Compound & Space group & Case & Method & Remark & Result & experimental value \\
\hline
lithium hexafluorohafnate & P$\bar{3}$1m & - & DFT-PBEsol & - & formation energy -3.49 eV/atom & - \\
ordered Si$_{0.375}$Ge$_{0.625}$ & P$\bar{4}$3m & neutral point defect V$_{\mathrm{Si}}$, 32-atom cell, Ge-rich & PET-MAD-S 1.6 (machine-learned potential) & - & formation energy 2.81 eV & - \\
ZrS2 & Pca21 & - & DFT (LDA) & - & electron effective mass 0.82 m_e & - \\
ScYO$_{3}$ & C2/m & - & DFT (LDA) & doubtful: it includes the strain energy of another functional's geometry & formation energy -3.94 eV/atom & - \\
AsP (11$\bar{2}$0) surface & R3m & 5.4 Å film & MACE-MPA-0+D3(BJ) (machine-learned potential) & - & surface energy 0.82 J/m2 & - \\
ZrTa$_{4}$C$_{5}$ (010) surface & Immm & 6.8 Å film & DFT-PBE & - & mean distance to the nearest neighbour 2.184 Å; distance between the film's outermost nuclei 4.713 Å; shortest distance between two atoms 2.080 Å & - \\
h-MgO & P63/mmc & - & DFT (r2SCAN) & doubtful: it includes the strain energy of another functional's geometry & formation energy -2.97 eV/atom & MgO (Fm-3m): formation enthalpy = -601.7 kJ/mol, or -3.1181 eV/atom (298.15 K, coarse-grained) \\
YGaO$_{3}$ & R3c & - & SevenNet-0 (machine-learned potential) & - & shear modulus (Hill average) 61.77 GPa; Young's modulus (Hill average) 159.9 GPa; highest zone-centre vibration of the computed cell 638.2 cm⁻¹; energy of mixing from Y2O3 and Ga2O3 in the R-3c structure 2.436 meV/atom; Poisson's ratio (Hill average) 0.295; longitudinal speed of sound in a polycrystal 6.021 km/s & - \\
ordered NiSb$_{0.5}$As$_{0.5}$ (11$\bar{2}$0) surface & P$\bar{6}$m2 & 5.6 Å film & DFT-PBEsol & - & surface energy 1.20 J/m2 & - \\
BiInSe$_{3}$ & C2/m & 2D slab, 2 layers & DFT (LDA) & - & electron affinity 5.35 eV & - \\
Mn2CuAuIn8 & P422 & - & PET-OMat-S (machine-learned potential) & not the ground state & volume 20.8 Å³/atom & - \\
rorisite (CaFCl) & P4/nmm & - & PET-MAD-S 1.6 (machine-learned potential) & - & shear modulus (Hill average) 25.90 GPa; Young's modulus (Hill average) 66.43 GPa; elastic constant C11 103.0 GPa; elastic constant C12 33.97 GPa; elastic constant C13 42.55 GPa; elastic constant C33 47.93 GPa & - \\
ε-indium monoselenide & P$\bar{6}$m2 & under +1.5% of biaxial strain in the (0001) plane & revPBE+D3(BJ) & - & calculated gap between filled and empty levels 0.104 eV & - \\
hcp hafnium & P6$_{3}$/mmc & point defect Ta$_{\mathrm{Hf}}$, 1 in 36 & DFT-PBEsol & - & lattice constant a 3.147 Å; lattice constant c 4.994 Å; mean distance from the doped site to its 12 nearest neighbours 3.091 Å; change in volume per atom -0.504 % & - \\
ordered Ge$_{0.4}$Si$_{0.6}$ & Cm & - & DFT-PBEsol & doubtful: the k-points may have missed a band edge, or a crossing of bands & calculated widest gap near the Fermi level 0.516 eV; calculated gap between filled and empty levels 0.516 eV & - \\
mercury selenide & - & (110) surface slab, about 9 Å thick & hybrid DFT (HSE06) & - & ionization potential 5.76 eV & - \\
Ga$_{2}$AlPAs$_{2}$ (11$\bar{2}$0) surface & P3m1 & 4.0 Å film & PBE0@PBE & - & electron affinity 3.03 eV & - \\
ordered Sn$_{0.25}$Ge$_{0.75}$ & P6$_{3}$mc & neutral point defect V$_{\mathrm{Ge}}$ (next to 3 Ge and 1 Sn), 32-atom cell & B3LYP & doubtful: the moment doesn't fit the electron count, so bands are partly filled on this k-mesh & calculated gap between filled and empty levels 0.000 eV; net spin moment of the cell 0.500 μB; largest spin moment on one atom 0.069 μB & - \\
CoAgSn$_{2}$ (100) surface & Pmn2$_{1}$ & 3.9 Å film & DFT-PBE & - & density of states within about 0.2 eV of the Fermi level 0.757 states/eV per atom & - \\
MnP-type nickel monosilicide & Pnma & - & DFT-PBE & - & density of states within about 0.2 eV of the Fermi level 0.265 states/eV per atom & - \\
KLiNb$_{2}$O$_{6}$ & R3 & - & DFT-PBE & doubtful: it includes the strain energy of another functional's geometry & formation energy -2.52 eV/atom & - \\
ordered SnSe$_{0.5}$Te$_{0.5}$ & C2/m & 2D slab, 2 layers & rev-vdW-DF2 & - & hole mass (harmonic mean over directions) 0.088 m_e & - \\
SnPbO$_{2}$ & P4/nmm & 2D slab, 4 layers & DFT (LDA) & - & electron affinity 4.14 eV & - \\
ZrS & P63/mmc & - & DFT-PBEsol & - & formation energy -1.76 eV/atom & - \\